Simulation summary

* HgIn2Te2 (Ibam), (100) surface: r²SCAN (remark: perhaps lowered by a distortion) surface energy γ 0.04 J/m²
* Co₂Sn(001) slab (#63): r²SCAN surface energy γ 0.81 J/m²
* Fe6Al2B (P-62m), (21-30) surface: r²SCAN surface energy γ 2.24 J/m²
* SrIr₂GaSi(001) slab (#107): r²SCAN surface energy γ 1.05 J/m²
* Ti8C3N2 (R-3m), (01-15) surface: r²SCAN surface energy γ 2.48 J/m²
* MgPtO₃(0001) slab (#148): r²SCAN surface energy γ 0.95 J/m²
* spinel MnCr₂S₄(311) slab: r²SCAN (remark: may be polar) surface energy γ 0.96 J/m²
* Rb6MgBr8 (Fm-3m), (210) surface: r²SCAN surface energy γ 0.16 J/m²
* Y₄Ni₂Zn₃(111) slab (#65), without spin polarization: r²SCAN surface energy γ 1.21 J/m²
* Ho3Fe2Ge4 (C2/m), (20-3) surface: r²SCAN surface energy γ 1.10 J/m²
* Zn₂GeS₄(101) slab (#31): r²SCAN surface energy γ 0.38 J/m²
* Fe3Sn2 (R-3m), (01-12) surface: PBEsol surface energy γ 1.50 J/m²